Simulation summary

* tetragonal Hf₃Ge₂ [P4/mbm]: DFT (r2SCAN) (remark: metallic, and in good metals electrons carry most of the heat) electronic thermal conductivity κ_e at room temperature estimated using the Wiedemann-Franz law 16.00 W/m·K, Debye sound velocity 3.07 km/s, highest acoustic velocity v_max over all propagation directions 4.90 km/s, min. single-crystal sound speed (all directions) 2.43 km/s, polycrystalline acoustic impedance 56.8 MRayl, Cahill minimum thermal conductivity κ_min at room temperature 0.75 W/m·K
* monoclinic CdCa₅O₆ [C2/m], (131) slab: DFT (r2SCAN) semilocal EA 0.73 eV, VBM depth below vacuum (semi-local functional) 4.59 eV